Computed values

- monoclinic AgAlSe₂O₈ (C2/m): DFT (PBEsol) me* 0.46 m0
- cubic Cs₂HfF₆ (cesium hexafluorohafnate) (Fm-3m): HSE06 hybrid DFT calculated E_gap 9.3 eV